Simulation summary

PBEsol ΔSCF on r2SCAN+rVV10 geometries run on bare Co(0001) slab, surface Co atom (bonded to 9 Co, and to O of the adsorbate; 0.2 Å above the adsorbate-free surface's top heavy atom) beside intact adsorbed BuOH, coverage 1.19 per nm² (remark: its lab check passed, but had no case like this; its calibration, in a metal, may not carry over; about the mean of a spin-split line) finished: Co 2p3/2 binding energy (referenced to the Fermi level, calibrated to one measured line) = 778.21 eV
PBEsol ΔSCF on r2SCAN+rVV10 geometries run on Ir(111), with a quarter layer of O in fcc hollows (2×2), Co atom (bonded to 7 C, and to Ir of the surface) of intact adsorbed CoCp(CO)2, coverage 0.98 per nm² (remark: its lab check passed, but had no case like this; its calibration, in a metal, may not carry over; at best metastable, as a reacted form is lower; a bond of the surface opens; less sure for a transition metal in a compound) finished: Co 2p3/2 binding energy (referenced to the Fermi level, calibrated to one measured line) = 779.01 eV